Calculated properties

## a free-standing (112) film of 6 cation layers cut from tetragonal (P42/nmc) HfO2, indexed on a 3.6 × 3.6 × 5.2 Å cell, bare, held to its symmetry
r2SCAN+rVV10 results
remark: not checked against measurements; keeps its phase only while its symmetry is held
surface energy (mean of both faces): 2.08 J/m2
energy relative to the bulk monoclinic (P21/c) phase: 913.5 meV per cation
energy above the lowest structure found for this film: 90 meV per cation
magnitude of the difference between its faces' vacuum levels: 0.00 eV

## vitreous Hf2Si2O5N2, reaction Hf-N + HF → Hf-F + H-N of one molecule with one Hf-N bond, attack on Hf bonded to 5 O and 1 N at one representative 2 Å bond, leaving N bonded to 2 Si and 1 Hf, its other bonds at 100° and 139° to the attacked one
PBE0-D3(BJ) on r2SCAN+rVV10 geometries results
remark: the same calculation in r2SCAN+rVV10 missed its lab check on reaction energies; a learned potential made the glass; other bonds change too; the search is unsure in glasses with a metal; the molecule splits at another bond first; the attacked bond doesn't fully break
reaction energy (from the free gas and the empty glass, negative if favourable): -0.55 eV